| formula | system | theory | remark | isotropic part of the ¹¹⁵In hyperfine interaction [MHz] | ¹¹⁵In dipolar hyperfine coupling T (A∥ = A_iso + 2T) [MHz] |
|---|---|---|---|---|---|
| cubic indium oxide | Os_In, charge +1, spin 1, on the In site with 6 O at a mean 2.18 Å, about Ci symmetry, nucleus: In with 6 O at 2.11 to 2.22 Å, 3.83 Å from the atom with the most spin, mean of 2 alike | DFT-HSE06 | rough, as it's sensitive to the k-mesh; the isotropic part lacks core polarization | 25.9 | 1.31 |